Q: What does r2SCAN+rVV10, averaged at 300 K give for α-quartz-type GaAsO4 (P3121)?
A: The average hole effective mass is 12.67 mₑ.

Task: estimate the r2SCAN+rVV10, averaged at 300 K result for ScGeAsO6 (P312).
Answer: average hole effective mass 2.86 mₑ

Q: What does r2SCAN+rVV10, averaged at 300 K give for trizinc diborate (Zn3(BO3)2) (Pnnm, orthorhombic)?
A: The average hole effective mass is 1.51 mₑ.

Task: estimate the r2SCAN+rVV10, without spin-orbit coupling, averaged at 300 K, over all directions result for chalcopyrite lithium selenogallate.
Answer: average hole effective mass 0.74 mₑ